Formula & System & Method & Remark & Energy difference between heaped or upright and flat-lying structures (former minus latter) [eV] \\
\hline
Ti4 cluster adsorbed on monolayer MoSe$_2$ & unreacted with the surface & rev-vdW-DF2 & the same calculation in r2SCAN+rVV10 missed its lab check; rests on an intact structure that is metastable against reacting with the surface & -0.40 \\
Mg_3 on F-terminated TiN(111), F filling every site of the next N layer & unreacted with the surface & RPBE & the same calculation in r2SCAN+rVV10 missed its lab check; an idealized termination & -0.19 \\
1T-HfS$_2$-monolayer-supported Nb5 cluster & unreacted with the surface & r2SCAN+rVV10 & this method missed its lab check & -0.74 \\
5-atom rhenium cluster on the (111) surface of copper & unreacted with the surface & RPBE & the same calculation in r2SCAN+rVV10 missed its lab check & -0.75 \\
a 2-atom Ni cluster on monolayer MoTe2 & unreacted with the surface & rev-vdW-DF2 & the same calculation in r2SCAN+rVV10 missed its lab check; an atom lies within the surface; rests on an intact structure that is metastable against reacting with the surface; the flat form isn't level & -0.04 \\
adsorbed tungsten cluster of 5 atoms on clean monoclinic ZrO$_2$($\bar{1}$11) & unreacted with the surface & GGA-PBEsol & the same calculation in r2SCAN+rVV10 missed its lab check; rests on an intact structure that is metastable against reacting with the surface & -1.26 \\
NiAl(110)-supported Pd_6 cluster (bare support) & unreacted with the surface & RPBE & the same calculation in r2SCAN+rVV10 missed its lab check; a larger cell may hold a lower, longer shape & 0.68 \\
a 2-atom Al cluster on bare rutile TiO2(110) & unreacted with the surface & rev-vdW-DF2 & the same calculation in r2SCAN+rVV10 missed its lab check; an atom lies within the surface; the lowest form lies wholly beneath the top layer; the two forms lie at unlike depths, so it's no preference of shape; depends on the slab's thickness & 3.12 \\
2-atom zinc cluster on the (111) surface of aluminum & unreacted with the surface & RPBE & the same calculation in r2SCAN+rVV10 missed its lab check & 0.36 \\
3-atom Zn cluster supported on H-covered Ru(0001) (one full layer of H, all in fcc hollows) & unreacted with the surface & r2SCAN+rVV10 & this method missed its lab check & 0.45 \\
Ta_4/SiO$_2$(101) (α-cristobalite, 2.4 OSiMe3 nm⁻², 2.4 OH nm⁻²) & unreacted with the surface & r2SCAN+rVV10 & this method missed its lab check; may include a change of the surface itself; an atom lies within the surface; the two forms lie at unlike depths, so it's no preference of shape; rests on an intact structure that is metastable against reacting with the surface; the flat form isn't level & -0.27 \\
adsorbed molybdenum cluster of 2 atoms on clean monoclinic WO$_3$(001) & unreacted with the surface & HSE06+D3(BJ)//r2SCAN+rVV10 & the same calculation in r2SCAN+rVV10 missed its lab check; may include a change of the surface itself; an atom lies within the surface & 0.07 \\
GaAs(110)-supported Fe_5 cluster (bare support) & unreacted with the surface & rev-vdW-DF2 & the same calculation in r2SCAN+rVV10 missed its lab check; a larger cell may hold a lower, longer shape; rests on an intact structure that is metastable against reacting with the surface; the heaped form may be barely stable, or a saddle; its magnetic state differs between methods; the flat form isn't level & -0.49 \\
TaC(100)-supported Zn_5 cluster (bare support) & unreacted with the surface & GGA-PBEsol & the same calculation in r2SCAN+rVV10 missed its lab check; a larger cell may hold a lower, longer shape & -0.21 \\
3-atom Sn cluster on the clean buckled-dimer Ge(100)-p(2×2) surface & unreacted with the surface & GGA-PBEsol & the same calculation in r2SCAN+rVV10 missed its lab check; the flat form isn't level & 1.68 \\
Re5 cluster adsorbed on monolayer WS$_2$ & unreacted with the surface & r2SCAN+rVV10 & this method missed its lab check & -2.24 \\